First-principles data

SrCo4O8 (space group R-3m), neutral Co interstitial, 26-atom cell | r2SCAN | max. displacement of host atoms: 0.374 Å
Sn2GeSi (space group Pm), neutral Sn interstitial, 24-atom cell | r2SCAN | max. displacement of host atoms: 2.713 Å
In2AgNb (space group No. 123), neutral interstitial niobium, 32-atom supercell | r2SCAN | max. displacement of host atoms: 3.146 Å
Zn7MgSSe7 (space group No. 8), neutral interstitial magnesium, 32-atom supercell | PBEsol | max. displacement of host atoms: 2.521 Å
In2PtY6 (space group No. 189), neutral interstitial oxygen atom, 27-atom supercell | r2SCAN | max. displacement of host atoms: 0.487 Å
BiCuAuIn (space group No. 156), neutral interstitial carbon atom, 36-atom supercell | r2SCAN | max. displacement of host atoms: 0.731 Å
CoRuTa2Si2 (space group No. 166), neutral interstitial hydrogen atom, 24-atom supercell | r2SCAN | max. displacement of host atoms: 0.141 Å
Ga2SrB2O7 (space group No. 63), neutral interstitial gallium, 48-atom supercell | HSE06 | max. displacement of host atoms: 1.170 Å
PbSrTeO6 (space group No. 149), neutral interstitial oxygen, 27-atom supercell | HSE06 | max. displacement of host atoms: 0.928 Å
CsI2Br (space group Pnma), neutral Br vacancy, 32-atom cell | r2SCAN | max. displacement of host atoms: 0.564 Å
InSrB2O6 (space group No. 148), neutral interstitial oxygen, 40-atom supercell | r2SCAN | max. displacement of host atoms: 0.618 Å
Al2Ta5TiC4 (space group No. 164), neutral aluminum vacancy, 48-atom supercell | r2SCAN | max. displacement of host atoms: 0.087 Å
Na2UTe2O10 (space group C2/m), neutral O vacancy (site 4 of 5), 30-atom cell | PBEsol | max. displacement of host atoms: 0.390 Å
Al3Ti3Si2C4 (space group No. 164), neutral antisite aluminum on the titanium sublattice (6-fold site), 48-atom supercell | r2SCAN (remark: doubtful: the cells may differ in a second way, such as a distortion that only some of them made, so their differences needn't come from the stated change) | max. displacement of host atoms: 0.222 Å
rock-salt CdO, neutral interstitial lithium atom, 32-atom supercell | r2SCAN | max. displacement of host atoms: 0.281 Å
NiBaSe2O8 (space group No. 148), neutral interstitial oxygen, 36-atom supercell | HSE06 | max. displacement of host atoms: 0.620 Å
Mg4La2NiAu (space group Amm2), neutral La interstitial, 32-atom cell | r2SCAN | max. displacement of host atoms: 1.397 Å
Zn2Pt2Ba (space group No. 139), neutral interstitial hydrogen atom, 25-atom supercell | r2SCAN | max. displacement of host atoms: 0.414 Å
Co2PtNi (space group P4/mmm), neutral O interstitial, 32-atom cell | r2SCAN | max. displacement of host atoms: 0.195 Å
Mo2Zr2C3 (space group No. 160), neutral interstitial zirconium, 28-atom supercell | r2SCAN | max. displacement of host atoms: 2.123 Å
CoOsBaO6 (space group No. 149), neutral interstitial cobalt, 27-atom supercell | r2SCAN | max. displacement of host atoms: 0.364 Å
MoZrN2 (space group No. 187), neutral interstitial molybdenum, 32-atom supercell | r2SCAN | max. displacement of host atoms: 1.161 Å
Pt3YP (space group No. 6), neutral platinum vacancy (9-fold site), 30-atom supercell | r2SCAN | max. displacement of host atoms: 0.174 Å
MgInBi (space group F-43m), neutral In interstitial, 24-atom cell | r2SCAN | max. displacement of host atoms: 3.505 Å